Computed values

| crystal | space group | case | method | result |
|---|---|---|---|---|
| BaK2S2 | #164 | under uniaxial strain of +1% in the [11-20] direction | DFT-PBEsol | me* 0.32 mₑ |
| AlGaN2 | #123 | lattice fixed to that of ScGaN2 | DFT-PBEsol | mean nearest-neighbour distance 2.182 Å; average Al-site bond length (6 nearest neighbors) 2.188 Å |